{"formula": "bismuth orthovanadate", "sg": "Cmce", "xc": "DFT (r2SCAN)", "net spin moment [μ_B/atom]": 0.00}
{"formula": "LaAu3Zn5 intermetallic", "sg": "P4/mmm", "xc": "DFT (r2SCAN)", "density [g/cm³]": 10.72, "energy above the convex hull of competing phases [meV/atom]": 40, "cohesive energy [eV per atom]": 2.82, "D(EF) [per eV per atom]": 0.33}
{"formula": "copper chromium oxide Cu2CrO5", "sg": "C2/m", "xc": "r²SCAN+U", "cell volume per atom [Å³ per atom]": 12.5}
{"formula": "Be2CON2", "sg": "Pmc2_1", "xc": "DFT (r2SCAN)", "cell volume per atom [Å³ per atom]": 7.2}
{"formula": "Fe2CrO6", "sg": "R3m", "xc": "r²SCAN+U", "stabilisation energy of spiral magnetic order with respect to the lowest-energy collinear order [meV per magnetic atom]": 11.4, "spin-spiral rotation angle per unit length [° per nm]": 357, "spin-spiral period length 2π/q [Å]": 10, "angle away from parallel or antiparallel alignment for the spiral's nearest rotating spins [°]": 62}
{"formula": "barium bismuth oxide BaBi2O6", "sg": "Pmma", "measured": "BaBi2O6 (P-31m): optical gap = 2.6 eV (diffuse reflectance)", "xc": "r²SCANh", "calculated minimum vertical gap between the valence and conduction bands [eV]": 0.30, "density [g/cm³]": 7.53, "energy above the convex hull of competing phases [meV/atom]": 147}
{"formula": "calcium lanthanum germanide Ca2La3Ge5", "sg": "C222_1", "xc": "DFT (r2SCAN)", "ΔEf [eV per atom]": -0.87}
{"formula": "CrV2O3F3", "sg": "Pmn2_1", "xc": "r²SCAN+U", "ΔEf [eV per atom]": -2.78}
{"formula": "manganese iron silicide MnFe6Si", "sg": "Cmmm", "xc": "DFT (r2SCAN)", "net spin moment [μ_B/atom]": 1.24}
{"formula": "VSb2Se6", "sg": "P-31m", "xc": "r²SCAN+rVV10", "maximum local moment m_max [Bohr magnetons]": 1.67, "magnetization [T]": 0.00, "absolute spin polarisation at the Fermi level [%]": 0.00, "magnetic energy difference ΔE = E_other − EFM (lowest-energy other order) [meV per magnetic atom]": -127.3}
{"formula": "copper cobalt indium oxide CuCoInO4", "sg": "Imma", "xc": "r²SCAN+U", "calculated minimum vertical gap between the valence and conduction bands [eV]": 0.54}
{"formula": "barium strontium copper selenide Ba3SrCu2Se4", "sg": "P-1", "xc": "DFT (r2SCAN)", "ΔEf [eV per atom]": -1.85}